| Compound | Symmetry | Case | Method | Remark | Result |
|---|---|---|---|---|---|
| InGaZnO4 in the amorphous phase | - | Ga atom (neighbours O at 1.86, 1.87, 1.89, 1.92 and 2.13 Å; nearest metal Ga at 2.88 Å; 2.5 Å from the defect) at interstitial H (charge +1; as a hydroxyl; nearest metals Ga at 2.5 Å, In at 2.6 Å, In at 2.7 Å, In at 2.9 Å and Ga at 2.9 Å) | HSE06 ΔSCF on r²SCAN geometries | not checked against measurements; a learned potential made the glass; includes a lasting rearrangement of the glass; without the cell's charged background, about 0.2 eV higher per unit of positive charge | XPS chemical shift ΔEb of the Ga 2p level relative to its mean in the defect-free film 0.10 eV |
| amorphous InGaO_x (In/Ga = 1/2) | - | Ga atom (neighbours O at 1.84, 1.93, 1.94, 1.97 and 1.99 Å; nearest metal Ga at 3.02 Å; 2.48 Å from the defect) at interstitial H (charge +1; as a hydroxyl; nearest metals Ga at 2.5 Å, Ga at 2.5 Å, Ga at 2.7 Å, Ga at 3.3 Å and Ga at 3.5 Å) | HSE06 ΔSCF on r²SCAN geometries | not checked against measurements; a learned potential made the glass; without the cell's charged background, about 0.2 eV higher per unit of positive charge | XPS chemical shift ΔEb of the Ga 2p level relative to its mean in the defect-free film 0.23 eV |
| Al2O3/In0.5Ga0.5As(001) with the substrate ending in a cation plane | - | Ga atom (bonded to 1 O at 1.80 Å and 2 As at 2.42 to 2.50 Å; 0.0 Å from the defect's centre; 0.9 Å into the In0.5Ga0.5As from the interface) at a Ga dangling bond (backed by two As and one O) (charge +1; 0.9 Å into the In0.5Ga0.5As from the interface) in a stack | HSE06 ΔSCF | atoms' shifts narrowly missed their lab check; one small model of the interface; the alloy is an ordered stand-in | EB(Ga 2p) − ⟨EB⟩(Ga 2p inside defect-free In0.5Ga0.5As) 0.82 eV |
| hexagonal GaN | - | P–vacancy defect pair (P_N–V_N), charge +3, atom: Ga with 2 N at 1.85 Å and 1 P at 2.17 Å, 2.2 Å from the defect | HSE06 ΔSCF on r²SCAN geometries | such values missed their lab check, which had only other elements | Ga 2p core-level shift relative to the perfect crystal 1.85 eV |
| β-Ga2O3 | C2/m | C on O's site, charge +4, on the O site with 3 Ga at 1.84 to 1.94 Å, atom: Ga with 4 O at 1.84 to 2.36 Å and 1 Ga at 2.55 Å, 1.1 Å from the defect | r²SCAN ΔSCF | such values missed their lab check, which had only other elements | Ga 2p BE shift referenced to the same crystallographic site in the pristine host 1.78 eV; Ga 2p BE shift referenced to the mean over Ga sites in the pristine host 1.82 eV; initial-state Ga 2p binding-energy shift with respect to the corresponding site in the pristine crystal 2.27 eV; final-state contribution to the Ga 2p core-level shift relative to the same site in the perfect crystal -0.49 eV |
| amorphous GaZnO_x (Ga/Zn = 2/1) | - | Ga atom (with a share of the trapped electrons; neighbours O at 1.84, 1.88 and 2.00 Å; nearest metal Zn at 2.49 Å; 2.49 Å from the defect) at interstitial H (charge -1; as a hydroxyl; nearest metals Ga at 2.5 Å, Ga at 2.5 Å, Zn at 2.6 Å, Zn at 2.7 Å and Ga at 3.1 Å) | r²SCAN ΔSCF | not checked against measurements; a learned potential made the glass; metals trap two of the electrons, and in HSE06 such forms are almost never as stable as charge +1; includes a lasting rearrangement of the glass; without the cell's charged background, about 0.2 eV higher per unit of positive charge | XPS chemical shift ΔEb of the Ga 2p level relative to its mean in the defect-free film -0.34 eV |
| amorphous In-Ga-Zn oxide (In:Ga:Zn = 2:1:1) | - | Ga atom (with a share of the trapped electrons; neighbours O at 1.88, 1.92 and 1.98 Å; nearest metal In at 2.69 Å; 1.51 Å from the defect) at an O vacancy (charge 0; the missing O was bonded to 1 In, 1 Ga and 1 Zn; nearest metals Ga at 1.5 Å, In at 1.9 Å, Zn at 2.5 Å, Ga at 3.4 Å and Zn at 3.5 Å) | LAK ΔSCF on r²SCAN geometries | not checked against measurements; a learned potential made the glass | XPS chemical shift ΔEb of the Ga 2p level relative to its mean in the defect-free film -0.43 eV |
| amorphous In-Ga-Zn oxide (In:Ga:Zn = 1:3:2) | - | Ga atom (with a share of the trapped electrons; neighbours O at 1.84, 1.85 and 1.89 Å; nearest metal Ga at 2.87 Å; 1.67 Å from the defect) at an O vacancy (charge 0; the missing O was bonded to 2 Ga and 1 Zn; nearest metals Ga at 1.6 Å, Ga at 1.7 Å, Zn at 1.8 Å, Ga at 3.7 Å and Zn at 3.9 Å) | r²SCAN ΔSCF | not checked against measurements; a learned potential made the glass | XPS chemical shift ΔEb of the Ga 2p level relative to its mean in the defect-free film -0.32 eV |